First-principles data

r²SCAN run on GaGeO₂N in C2/m, No. 12 finished: formation energy from the elements = -1.30 eV per atom
r²SCAN run on ThCeON₂ in P3m1, No. 156 finished: incompressibility = 137 GPa